{"formula": "AcAgSb2", "sg": "Imm2", "xc": "r2SCAN+rVV10", "net magnetic moment [μB per atom]": 0.0}
{"formula": "K2Dy3O10B3", "sg": "No. 8", "xc": "DFT (PBEsol)", "largest longitudinal piezoelectric stress coefficient [C/m²]": 1.86, "largest longitudinal piezoelectric strain coefficient [pC/N]": 50.4, "largest longitudinal piezoelectric voltage coefficient [mV m/N]": 227.8, "largest piezoelectric shear coefficient [pC/N]": 83.1, "hydrostatic piezoelectric coefficient [pC/N]": 15.5, "largest coupling of a longitudinal thickness vibration [%]": 21.5}